## bare, unpassivated (110) RuAl, intact adsorbed B2H6, surface coverage 1.00 nm⁻²
r2SCAN on r2SCAN+rVV10 geometries results
remark: at best metastable, as a reacted form is lower
electron work function (EWF) with adsorbate: 4.48 eV

## bare Ir(111) surface, reacted SiMe2Cl2 (split into C2H6ClSi (on Ir) and Cl (on Ir)), surface coverage 0.98 nm⁻²
r2SCAN on r2SCAN+rVV10 geometries results
remark: other products may be lower
electron work function (EWF) with adsorbate: 4.80 eV

## Mo(110), with half a layer of O in threefold hollows (2×1), intact adsorbed aniline, coverage 0.89 per nm²
r2SCAN on r2SCAN+rVV10 geometries results
electron work function (EWF) with adsorbate: 4.18 eV

## Ru(0001), with a quarter layer of O in hcp hollows (2×2), reacted AlH3(NMe3) (split into C3H11AlN (on O and Ru) and H (on Ru)), coverage 0.99 per nm²
r2SCAN on r2SCAN+rVV10 geometries results
remark: other products may be lower
electron work function (EWF) with adsorbate: 3.23 eV

## bare Cu(111), intact adsorbed EtCOOH, coverage 1.14 per nm²
r2SCAN on r2SCAN+rVV10 geometries results
electron work function (EWF) with adsorbate: 3.79 eV